Task: estimate the RPBE + dilute-defect thermodynamics with r2SCAN vibrations result for the Al_i defect in ScAl in Pm-3m (Al-Al split interstitial at an Al site, axis close to ⟨1-10⟩) (remark: not checked against measurements).
Answer: log10 of the equilibrium concentration per lattice site at 400 °C (stoichiometric crystal) -18.7, log10 of the equilibrium concentration per lattice site at 400 °C (0.2 at.% excess Al) -17.3 and log10 of the equilibrium concentration per lattice site at 400 °C (0.2 at.% excess Sc) -20.0

Task: estimate the RPBE + dilute-defect thermodynamics with r2SCAN vibrations result for the Nb_i defect in NbSi2 in P6_222 (Nb-Si dumbbell on the Si site, approximately along ⟨2-12⟩) (remark: not checked against measurements).
Answer: log10 of the equilibrium concentration per lattice site at 400 °C (stoichiometric crystal) -39.5, log10 of the equilibrium concentration per lattice site at 400 °C (0.2 at.% excess Nb) -26.3 and log10 of the equilibrium concentration per lattice site at 400 °C (0.2 at.% excess Si) -52.0

Q: What does PBEsol + dilute-defect thermodynamics with r2SCAN vibrations give for the Rh_Si defect in Rh2Si in Pnma (remark: not checked against measurements)?
A: The log10 of the equilibrium concentration per lattice site at 400 °C (stoichiometric crystal) is -11.6, the log10 of the equilibrium concentration per lattice site at 400 °C (0.2 at.% excess Rh) is -2.7 and the log10 of the equilibrium concentration per lattice site at 400 °C (0.2 at.% excess Si) is -26.1.

Task: estimate the PBEsol + dilute-defect thermodynamics with r2SCAN vibrations result for Al_Ru antisite paired with an Ru interstitial in RuAl in Pm-3m (lowest-energy structure identified) (remark: not checked against measurements; uses lower magnetic states in which it wasn't relaxed).
Answer: log10 of the equilibrium concentration per lattice site at 400 °C (stoichiometric crystal) -38.7, log10 of the equilibrium concentration per lattice site at 400 °C (0.2 at.% excess Al) -36.0 and log10 of the equilibrium concentration per lattice site at 400 °C (0.2 at.% excess Ru) -41.4

Q: What does r2SCAN + dilute-defect thermodynamics with r2SCAN vibrations give for the Cu_i defect in Cu2Al3 in P-3m1 (lowest-energy non-dumbbell interstitial found, in an open site) (remark: not checked against measurements)?
A: The log10 of the equilibrium concentration per lattice site at 400 °C (stoichiometric crystal) is -2.9, the log10 of the equilibrium concentration per lattice site at 400 °C (0.2 at.% excess Al) is -3.0 and the log10 of the equilibrium concentration per lattice site at 400 °C (0.2 at.% excess Cu) is -2.8.

Q: What does RPBE + dilute-defect thermodynamics with r2SCAN vibrations give for the Hf_i defect in HfSi in Pnma (hafnium split-interstitial pair on the hafnium sublattice, minimum-energy dumbbell found) (remark: not checked against measurements)?
A: The log10 of the equilibrium concentration per lattice site at 400 °C (stoichiometric crystal) is -62.5, the log10 of the equilibrium concentration per lattice site at 400 °C (0.2 at.% excess Hf) is -50.4 and the log10 of the equilibrium concentration per lattice site at 400 °C (0.2 at.% excess Si) is -70.9.

Task: estimate the RPBE + dilute-defect thermodynamics with r2SCAN vibrations result for Si vacancy in OsSi in Pm-3m (remark: the same calculation in r2SCAN missed its lab check on diffusion in compounds; uses lower magnetic states in which it wasn't relaxed).
Answer: log10 of the equilibrium concentration per lattice site at 400 °C (stoichiometric crystal) -7.1, log10 of the equilibrium concentration per lattice site at 400 °C (0.2 at.% excess Os) -2.4 and log10 of the equilibrium concentration per lattice site at 400 °C (0.2 at.% excess Si) -11.7

Q: What does RPBE + dilute-defect thermodynamics with r2SCAN vibrations give for the Re_Al defect in Al6Re in Cmcm (..m site of multiplicity 8) (remark: not checked against measurements)?
A: The log10 of the equilibrium concentration per lattice site at 400 °C (stoichiometric crystal) is -20.1, the log10 of the equilibrium concentration per lattice site at 400 °C (0.2 at.% excess Al) is -27.0 and the log10 of the equilibrium concentration per lattice site at 400 °C (0.2 at.% excess Re) is -10.6.

Task: estimate the PBEsol + dilute-defect thermodynamics with r2SCAN vibrations result for the V_Al defect in Ni2Al3 in P-3m1 (crystallographic orbit of multiplicity 2, site-symmetry group 3m.) (remark: the same calculation in r2SCAN missed its lab check on diffusion in compounds).
Answer: log10 of the equilibrium concentration per lattice site at 400 °C (stoichiometric crystal) -21.4, log10 of the equilibrium concentration per lattice site at 400 °C (0.2 at.% excess Al) -22.0 and log10 of the equilibrium concentration per lattice site at 400 °C (0.2 at.% excess Ni) -20.5

Q: What does PBEsol + dilute-defect thermodynamics with r2SCAN vibrations give for the Al_Ti defect in Al2Ti in Cmmm (cell chosen so that a < b) (remark: not checked against measurements)?
A: The log10 of the equilibrium concentration per lattice site at 400 °C (stoichiometric crystal) is -8.1, the log10 of the equilibrium concentration per lattice site at 400 °C (0.2 at.% excess Al) is -2.7 and the log10 of the equilibrium concentration per lattice site at 400 °C (0.2 at.% excess Ti) is -13.6.

Task: estimate the PBEsol + dilute-defect thermodynamics with r2SCAN vibrations result for the Zr_Si defect in ZrSi in Cmcm (remark: not checked against measurements).
Answer: log10 of the equilibrium concentration per lattice site at 400 °C (stoichiometric crystal) -36.5, log10 of the equilibrium concentration per lattice site at 400 °C (0.2 at.% excess Si) -54.0 and log10 of the equilibrium concentration per lattice site at 400 °C (0.2 at.% excess Zr) -5.9

Task: estimate the RPBE + dilute-defect thermodynamics with r2SCAN vibrations result for the Au_i defect in AuAl in P2_1/m (most favourable hollow-site position identified, excluding dumbbell configurations, for the cell choice with β = 92°) (remark: not checked against measurements).
Answer: log10 of the equilibrium concentration per lattice site at 400 °C (stoichiometric crystal) -10.3, log10 of the equilibrium concentration per lattice site at 400 °C (0.2 at.% excess Al) -11.5 and log10 of the equilibrium concentration per lattice site at 400 °C (0.2 at.% excess Au) -8.3

Q: What does r2SCAN + dilute-defect thermodynamics with r2SCAN vibrations give for the Ta_i defect in Ta2Si in I4/mcm (lowest-energy non-dumbbell interstitial found, in an open site) (remark: not checked against measurements)?
A: The log10 of the equilibrium concentration per lattice site at 400 °C (stoichiometric crystal) is -58.2, the log10 of the equilibrium concentration per lattice site at 400 °C (0.2 at.% excess Si) is -63.7 and the log10 of the equilibrium concentration per lattice site at 400 °C (0.2 at.% excess Ta) is -50.8.

Task: estimate the RPBE + dilute-defect thermodynamics with r2SCAN vibrations result for the Al_i defect in Al3Zr in I4/mmm (aluminum split-interstitial pair centered on an aluminum lattice site, approx. ⟨001⟩-oriented, Strukturbericht D0_23) (remark: not checked against measurements).
Answer: log10 of the equilibrium concentration per lattice site at 400 °C (stoichiometric crystal) -15.4, log10 of the equilibrium concentration per lattice site at 400 °C (0.2 at.% excess Al) -13.0 and log10 of the equilibrium concentration per lattice site at 400 °C (0.2 at.% excess Zr) -17.3

Task: estimate the PBEsol + dilute-defect thermodynamics with r2SCAN vibrations result for interstitial Ru in RuSi in Pm-3m (Ru-Ru dumbbell on Ru's site, oriented about ⟨110⟩) (remark: not checked against measurements).
Answer: log10 of the equilibrium concentration per lattice site at 400 °C (stoichiometric crystal) -53.6, log10 of the equilibrium concentration per lattice site at 400 °C (0.2 at.% excess Ru) -50.4 and log10 of the equilibrium concentration per lattice site at 400 °C (0.2 at.% excess Si) -56.9

Task: estimate the PBEsol + dilute-defect thermodynamics with r2SCAN vibrations result for the V_Al defect in PtAl2 in Fm-3m (remark: the same calculation in r2SCAN missed its lab check on diffusion in compounds).
Answer: log10 of the equilibrium concentration per lattice site at 400 °C (stoichiometric crystal) -16.0, log10 of the equilibrium concentration per lattice site at 400 °C (0.2 at.% excess Al) -17.1 and log10 of the equilibrium concentration per lattice site at 400 °C (0.2 at.% excess Pt) -15.4

Task: estimate the RPBE + dilute-defect thermodynamics with r2SCAN vibrations result for the Nb_Al defect in Al3Nb in I4/mmm (multiplicity 2, point symmetry D_4h, Strukturbericht D0_22) (remark: not checked against measurements).
Answer: log10 of the equilibrium concentration per lattice site at 400 °C (stoichiometric crystal) -11.7, log10 of the equilibrium concentration per lattice site at 400 °C (0.2 at.% excess Al) -23.6 and log10 of the equilibrium concentration per lattice site at 400 °C (0.2 at.% excess Nb) -2.7

Task: estimate the r2SCAN + dilute-defect thermodynamics with r2SCAN vibrations result for the Si_Rh defect in RhSi in Pnma (remark: not checked against measurements).
Answer: log10 of the equilibrium concentration per lattice site at 400 °C (stoichiometric crystal) -20.5, log10 of the equilibrium concentration per lattice site at 400 °C (0.2 at.% excess Rh) -40.0 and log10 of the equilibrium concentration per lattice site at 400 °C (0.2 at.% excess Si) -2.7

Task: estimate the RPBE + dilute-defect thermodynamics with r2SCAN vibrations result for Al on Cu's site paired with interstitial Cu in CuAl2 in I4/mcm (lowest such form found) (remark: not checked against measurements).
Answer: log10 of the equilibrium concentration per lattice site at 400 °C (stoichiometric crystal) -7.1, log10 of the equilibrium concentration per lattice site at 400 °C (0.2 at.% excess Al) -6.7 and log10 of the equilibrium concentration per lattice site at 400 °C (0.2 at.% excess Cu) -7.5

Q: What does RPBE + dilute-defect thermodynamics with r2SCAN vibrations give for Ti_Si antisite paired with an Si interstitial in TiSi2 in Cmcm (lowest-energy structure identified) (remark: not checked against measurements)?
A: The log10 of the equilibrium concentration per lattice site at 400 °C (stoichiometric crystal) is -36.2, the log10 of the equilibrium concentration per lattice site at 400 °C (0.2 at.% excess Si) is -39.8 and the log10 of the equilibrium concentration per lattice site at 400 °C (0.2 at.% excess Ti) is -29.1.

Q: What does r2SCAN + dilute-defect thermodynamics with r2SCAN vibrations give for Ti_Si antisite paired with an Si interstitial in TiSi in Pnma (lowest-energy structure identified) (remark: not checked against measurements; uses lower magnetic states in which it wasn't relaxed)?
A: The log10 of the equilibrium concentration per lattice site at 400 °C (stoichiometric crystal) is -41.6, the log10 of the equilibrium concentration per lattice site at 400 °C (0.2 at.% excess Si) is -52.8 and the log10 of the equilibrium concentration per lattice site at 400 °C (0.2 at.% excess Ti) is -31.1.

Q: What does RPBE + dilute-defect thermodynamics with r2SCAN vibrations give for interstitial Y in Al2Y in Fd-3m (in an open site, not as a dumbbell, lowest such form found) (remark: not checked against measurements)?
A: The log10 of the equilibrium concentration per lattice site at 400 °C (stoichiometric crystal) is -40.6, the log10 of the equilibrium concentration per lattice site at 400 °C (0.2 at.% excess Al) is -46.0 and the log10 of the equilibrium concentration per lattice site at 400 °C (0.2 at.% excess Y) is -35.0.

Task: estimate the PBEsol + dilute-defect thermodynamics with r2SCAN vibrations result for the V_Si defect in Zr2Si in I4/mcm (remark: the same calculation in r2SCAN missed its lab check on diffusion in compounds).
Answer: log10 of the equilibrium concentration per lattice site at 400 °C (stoichiometric crystal) -17.4, log10 of the equilibrium concentration per lattice site at 400 °C (0.2 at.% excess Si) -27.4 and log10 of the equilibrium concentration per lattice site at 400 °C (0.2 at.% excess Zr) -5.7

Task: estimate the RPBE + dilute-defect thermodynamics with r2SCAN vibrations result for the V_Al defect in Re2Al in I4/mmm (remark: the same calculation in r2SCAN missed its lab check on diffusion in compounds).
Answer: log10 of the equilibrium concentration per lattice site at 400 °C (stoichiometric crystal) -19.3, log10 of the equilibrium concentration per lattice site at 400 °C (0.2 at.% excess Al) -23.8 and log10 of the equilibrium concentration per lattice site at 400 °C (0.2 at.% excess Re) -14.7

Q: What does RPBE + dilute-defect thermodynamics with r2SCAN vibrations give for the Ti_Al defect in Al3Ti in I4/mmm (Strukturbericht D022, Wyckoff position of multiplicity 4, point symmetry -4m2) (remark: not checked against measurements)?
A: The log10 of the equilibrium concentration per lattice site at 400 °C (stoichiometric crystal) is -11.7, the log10 of the equilibrium concentration per lattice site at 400 °C (0.2 at.% excess Al) is -18.0 and the log10 of the equilibrium concentration per lattice site at 400 °C (0.2 at.% excess Ti) is -5.5.

Q: What does PBEsol + dilute-defect thermodynamics with r2SCAN vibrations give for the Al_Pd defect in Pd2Al3 in P-3m1 (remark: not checked against measurements)?
A: The log10 of the equilibrium concentration per lattice site at 400 °C (stoichiometric crystal) is -4.0, the log10 of the equilibrium concentration per lattice site at 400 °C (0.2 at.% excess Al) is -3.1 and the log10 of the equilibrium concentration per lattice site at 400 °C (0.2 at.% excess Pd) is -5.0.

Q: What does r2SCAN + dilute-defect thermodynamics with r2SCAN vibrations give for Si on Co's site in CoSi in P213 (remark: not checked against measurements; the vibrations' electronic state is unsure)?
A: The log10 of the equilibrium concentration per lattice site at 400 °C (stoichiometric crystal) is -25.8, the log10 of the equilibrium concentration per lattice site at 400 °C (0.2 at.% excess Co) is -31.1 and the log10 of the equilibrium concentration per lattice site at 400 °C (0.2 at.% excess Si) is -15.2.

Task: estimate the r2SCAN + dilute-defect thermodynamics with r2SCAN vibrations result for the Si_i defect in W5Si3 in I4/mcm (lowest-energy non-dumbbell interstitial found, in an open site) (remark: not checked against measurements).
Answer: log10 of the equilibrium concentration per lattice site at 400 °C (stoichiometric crystal) -36.6, log10 of the equilibrium concentration per lattice site at 400 °C (0.2 at.% excess Si) -32.7 and log10 of the equilibrium concentration per lattice site at 400 °C (0.2 at.% excess W) -38.0

Task: estimate the PBEsol + dilute-defect thermodynamics with r2SCAN vibrations result for Y on Al's site in Al3Y in P63/mmc (remark: not checked against measurements).
Answer: log10 of the equilibrium concentration per lattice site at 400 °C (stoichiometric crystal) -16.1, log10 of the equilibrium concentration per lattice site at 400 °C (0.2 at.% excess Al) -24.9 and log10 of the equilibrium concentration per lattice site at 400 °C (0.2 at.% excess Y) -2.7

Q: What does PBEsol + dilute-defect thermodynamics with r2SCAN vibrations give for Al on Li's site paired with interstitial Li in Al3Li in Pm-3m (lowest such form found) (remark: not checked against measurements)?
A: The log10 of the equilibrium concentration per lattice site at 400 °C (stoichiometric crystal) is -14.0, the log10 of the equilibrium concentration per lattice site at 400 °C (0.2 at.% excess Al) is -14.0 and the log10 of the equilibrium concentration per lattice site at 400 °C (0.2 at.% excess Li) is -14.0.

Q: What does RPBE + dilute-defect thermodynamics with r2SCAN vibrations give for the V_Mo defect in Al8Mo3 in C2/m (2-fold Wyckoff position with site symmetry 2/m, cell angle β = 101°) (remark: the same calculation in r2SCAN missed its lab check on diffusion in compounds)?
A: The log10 of the equilibrium concentration per lattice site at 400 °C (stoichiometric crystal) is -11.3, the log10 of the equilibrium concentration per lattice site at 400 °C (0.2 at.% excess Al) is -4.2 and the log10 of the equilibrium concentration per lattice site at 400 °C (0.2 at.% excess Mo) is -17.6.

Q: What does PBEsol + dilute-defect thermodynamics with r2SCAN vibrations give for the La_i defect in Al2La in Fd-3m (lowest-energy non-dumbbell interstitial found, in an open site) (remark: not checked against measurements)?
A: The log10 of the equilibrium concentration per lattice site at 400 °C (stoichiometric crystal) is -40.0, the log10 of the equilibrium concentration per lattice site at 400 °C (0.2 at.% excess Al) is -45.7 and the log10 of the equilibrium concentration per lattice site at 400 °C (0.2 at.% excess La) is -33.2.